First-principles data

AlSiTe [R-3m], isolated sheet, 1-layer by r²SCAN+rVV10 → average nearest-neighbour interatomic distance 2.498 Å, vertical distance between the top and bottom atoms 8.182 Å, lattice parameter a 3.994 Å
Fe₂Co₃Ga intermetallic [P-3m1], (10-10) face, 6.9 Å thin film by r2SCAN → average nearest-neighbour interatomic distance 2.396 Å, extent of the slab's atomic coordinates along the surface normal 5.789 Å, minimum interatomic distance 2.330 Å
Ti₄Pd₄Zn intermetallic [I4/mmm], (0 0 1) face, 5.7 Å thin film by r2SCAN → average nearest-neighbour interatomic distance 2.677 Å, extent of the slab's atomic coordinates along the surface normal 3.699 Å, minimum interatomic distance 2.646 Å
Y₂Pd₆B (yttrium palladium boride) [R-3m], (0001) face, 9.3 Å thin film by r2SCAN → average nearest-neighbour interatomic distance 2.307 Å, extent of the slab's atomic coordinates along the surface normal 7.201 Å, minimum interatomic distance 2.104 Å
Zr₃Se (zirconium selenide) [I-4], (1 0 0) face, 11.0 Å thin film by r2SCAN → average nearest-neighbour interatomic distance 2.761 Å, extent of the slab's atomic coordinates along the surface normal 10.29 Å, minimum interatomic distance 2.661 Å
NbW [Amm2], (110) surface, 8.3 Å film by r2SCAN → average nearest-neighbour interatomic distance 2.637 Å, extent of the slab's atomic coordinates along the surface normal 7.132 Å, minimum interatomic distance 2.475 Å
(0 0 1) Rb₂GeBr₂I₂ surface [I4/mmm], 9.1 Å thin film by HSE06 → average nearest-neighbour interatomic distance 3.099 Å, extent of the slab's atomic coordinates along the surface normal 6.040 Å, minimum interatomic distance 2.762 Å
(0 0 1) cadmium hexafluorozirconate surface [Fm-3m], 8.4 Å thin film by HSE06 → average nearest-neighbour interatomic distance 2.025 Å, extent of the slab's atomic coordinates along the surface normal 8.469 Å, minimum interatomic distance 1.897 Å
SrZn intermetallic [Pnma], (0 0 1) face, 12.4 Å thin film by r2SCAN → average nearest-neighbour interatomic distance 2.887 Å, extent of the slab's atomic coordinates along the surface normal 11.02 Å, minimum interatomic distance 2.525 Å
Ru₃RhCo₃ intermetallic [R3m], (11-20) face, 5.2 Å thin film by PBEsol → average nearest-neighbour interatomic distance 2.423 Å, extent of the slab's atomic coordinates along the surface normal 3.928 Å, minimum interatomic distance 2.337 Å
Hf₆Al₂N (hafnium aluminum nitride) [Fm-3m], (1 1 1) face, 20.1 Å thin film by r2SCAN → average nearest-neighbour interatomic distance 2.408 Å, extent of the slab's atomic coordinates along the surface normal 17.70 Å, minimum interatomic distance 2.176 Å
Mg₂YCu₂Ge₂ (magnesium yttrium copper germanide) [R-3m], (11-20) face, 10.5 Å thin film by r2SCAN → average nearest-neighbour interatomic distance 2.574 Å, extent of the slab's atomic coordinates along the surface normal 9.050 Å, minimum interatomic distance 2.426 Å
(1 0 0) ordered InCl₀.₆I₀.₄ surface [C2/m], 6.3 Å thin film by HSE06 → average nearest-neighbour interatomic distance 2.971 Å, extent of the slab's atomic coordinates along the surface normal 4.627 Å, minimum interatomic distance 2.781 Å
(0 1 0) orthorhombic europium diiodide surface [Pbca], 14.8 Å thin film by PBEsol → average nearest-neighbour interatomic distance 3.185 Å, extent of the slab's atomic coordinates along the surface normal 13.42 Å, minimum interatomic distance 3.121 Å
(0 0 1) dicobalt germanide surface [P4/nmm], 11.7 Å thin film by r2SCAN → average nearest-neighbour interatomic distance 2.421 Å, extent of the slab's atomic coordinates along the surface normal 9.399 Å, minimum interatomic distance 2.351 Å
RaCd₂As₂ (radium cadmium arsenide) [P-3m1], (11-20) face, 4.5 Å thin film by HSE06 → average nearest-neighbour interatomic distance 2.786 Å, extent of the slab's atomic coordinates along the surface normal 2.359 Å, minimum interatomic distance 2.641 Å
La₂AgSn₂ intermetallic, (100)-oriented film, approximately 8 Å thick, indexed in the ordered unit cell, with Ce on the outermost La sites by PBEsol → average nearest-neighbour interatomic distance 3.036 Å, vertical distance between the top and bottom atoms 6.314 Å, distance from a substituted site to the nearest host atom in the film 3.184 Å
In2Ga3P5 [I-4m2], (100) surface, 5.9 Å film by HSE06 → average nearest-neighbour interatomic distance 2.412 Å, extent of the slab's atomic coordinates along the surface normal 4.602 Å, minimum interatomic distance 2.353 Å
NbCoP (niobium cobalt phosphide) [Pnma], (1 0 0) face, 12.1 Å thin film by r2SCAN → average nearest-neighbour interatomic distance 2.312 Å, extent of the slab's atomic coordinates along the surface normal 11.77 Å, minimum interatomic distance 2.109 Å
MgAu₂F₈ (magnesium gold fluoride) [C2/m], isolated sheet, 2-layer stack by HSE06+D3 → average nearest-neighbour interatomic distance 1.925 Å, vertical distance between the top and bottom atoms 8.418 Å, mean spacing of neighbouring layers 5.425 Å
(1 0 0) LaCo₂SiP surface [I4mm], 5.9 Å thin film by PBEsol → average nearest-neighbour interatomic distance 2.332 Å, extent of the slab's atomic coordinates along the surface normal 4.323 Å, minimum interatomic distance 2.096 Å
Ti₆Ni₂N (titanium nickel nitride) [C2/m], (1 0 0) face, 5.0 Å thin film by r2SCAN → average nearest-neighbour interatomic distance 2.224 Å, extent of the slab's atomic coordinates along the surface normal 5.161 Å, minimum interatomic distance 2.058 Å
Nb₃N (niobium nitride) [Pnma], (1 0 0) face, 11.0 Å thin film by r2SCAN → average nearest-neighbour interatomic distance 2.137 Å, extent of the slab's atomic coordinates along the surface normal 9.640 Å, minimum interatomic distance 2.100 Å
Mo₂RhNi intermetallic [I4/mmm], (1 0 0) face, 7.5 Å thin film by r2SCAN → average nearest-neighbour interatomic distance 2.551 Å, extent of the slab's atomic coordinates along the surface normal 5.516 Å, minimum interatomic distance 2.535 Å